Within HSE06 (relaxed in HSE06), low-density amorphous InGaZnO4 (mass density 5.53 g/cm³) containing an Cl_i defect (at a site where it rests at charge -1 as a chloride ion, with Cl bonded to Zn at 2.28 Å, Zn at 2.63 Å, Fermi level at the conduction band minimum, against ½Cl2) (remark: a learned potential made the glass; not checked against measurements; one site in one model) is found to have a defect formation energy, q = -1 of -0.94 eV. Within DD-PBE0, interstitial N2 in a-In2O3 (at a site beside a void where it rests at charge 0 as an N2 molecule, with N bonded to no metal, and N bonded to no metal, Fermi level at the conduction band minimum, against N2 gas) (remark: a learned potential made the glass; not checked against measurements; without dispersion; one site in one model) is found to have a defect formation energy, q = 0 of 1.40 eV. atomic N adsorbate/W(110) system was studied in optB88-vdW//rev-vdW-DF2 (remark: the same calculation in rev-vdW-DF2 missed its lab check), where its formation energy (reference species: NH3(g), H2(g)) equals -1.12 eV. the SiF adsorbate on Mo(321) was studied in RPBE//rev-vdW-DF2 (remark: the same calculation in rev-vdW-DF2 missed its lab check), where its energy of formation from HF(g), SiH4(g) and H2(g) equals -2.54 eV. one N atom replacing one O atom in amorphous Ga-Zn oxide (Ga:Zn atomic ratio 1:5) (at an O site originally bonded to Ga at 1.80 Å, Ga at 1.82 Å, Zn at 1.96 Å, Fermi level at the conduction band minimum, against ½N2 and ½O2) was studied in hybrid DFT (HSE06) (remark: a learned potential made the glass; not checked against measurements, and a related check on crystals missed; one site in one model), where its defect formation energy, q = -1 equals 3.94 eV. the SiFN(CH3)2/TiSi2(021) adsorption system (C49 phase, Si outermost layer, axes ordered a < c < b) was studied in r2SCAN+rVV10//rev-vdW-DF2 (remark: the same calculation in rev-vdW-DF2 missed its lab check), where its E_form relative to CH4, NH3, SiH4, HF and H2 gases equals -0.63 eV. Within r2SCAN+rVV10//rev-vdW-DF2, CHCCHC adsorbed on Si-terminated HfSi(210) (axes b < c < a) (remark: the same calculation in rev-vdW-DF2 missed its lab check) is found to have a formation energy (reference species: CH4(g), H2(g)) of 5.75 eV. interstitial O2 in a-Ga2O3 (at a site beside a void where it rests at charge 0 as a triplet O2 molecule, with O bonded to no metal, and O bonded to no metal, Fermi level at the conduction band minimum, against O2 gas) was studied in DFT (r2SCAN) (remark: a learned potential made the glass; not checked against measurements, and a related check on crystals missed; without dispersion; one site in one model), where its defect formation energy, q = 0 equals 0.29 eV, its defect formation energy, q = -1 equals -0.37 eV and its defect formation energy, q = -2 equals -1.10 eV. Within r2SCAN+rVV10//rev-vdW-DF2, the CCHCCHC adsorbate on Ru(0001) (remark: the same calculation in rev-vdW-DF2 missed its lab check) is found to have a formation energy (reference species: CH4(g), H2(g)) of 5.56 eV. adsorbed BN(C(CH3)(NCH3))(CH3) on the (111) surface of copper was studied in rev-vdW-DF2 (remark: this method missed its lab check), where its formation energy w.r.t. BH3(g) + NH3(g) + CH4(g) + H2(g) equals 2.75 eV. Within hybrid DFT (HSE06), interstitial O near the a-SiO2/a-InGaZnO4 interface (1.6 Å into the amorphous SiO2 from interface 2, bonded to 2 O at charge +2, bonded to 2 Si at charge -2, Fermi level at the VBM of amorphous InGaZnO4, against O2 molecules) (remark: one site in one model; not converged with the cell's size; not checked against measurements) is found to have a formation energy (q = 0) of 1.34 eV. Within optB88-vdW//rev-vdW-DF2, the CH3CH2CH adsorbate on Rh(111) (remark: the same calculation in rev-vdW-DF2 missed its lab check; some starts fell apart, so it may be short-lived) is found to have a formation energy (reference species: CH4(g), H2(g)) of 1.67 eV.